Simulation summary

1. RbCrPuO6 (rubidium chromium plutonium oxide) [P2_1]: r2SCAN energy offset ΔE to the next same-spin valence band 0.00 eV, energy spacing ΔE between the α- and β-spin valence-band tops 0.10 eV
2. ZnZr2F11 (zinc zirconium fluoride) [C2/c]: r2SCAN energy offset ΔE to the next same-spin valence band 0.00 eV, energy spacing ΔE between the α- and β-spin valence-band tops 0.01 eV
3. MnTcBr6 (manganese technetium bromide) [P-31m]: r2SCAN+U+rVV10 energy offset ΔE to the next same-spin valence band 0.00 eV
4. KTcBr6Cl [P1]: r2SCAN+rVV10 energy offset ΔE to the next same-spin valence band 0.03 eV